{"formula": "BaMoFeP₂", "sg": "I-4m2", "xc": "r²SCAN", "number of 5p electrons per barium atom in filled states": 6.0, "E_F-referenced center of mass of the occupied Ba 5p partial DOS [eV]": -14.08, "number of 4d electrons per molybdenum atom in filled states": 5.6, "E_F-referenced center of mass of the occupied Mo 4d partial DOS [eV]": -2.85, "number of 3d electrons per iron atom in filled states": 6.8, "E_F-referenced center of mass of the occupied Fe 3d partial DOS [eV]": -2.78}
{"formula": "LaMnPt2", "sg": "R-3m", "xc": "r²SCAN", "DOS at the Fermi level (SOC included) [per eV per atom]": 0.39, "cohesive energy per atom with spin-orbit coupling (SOC) [eV per atom]": 5.29}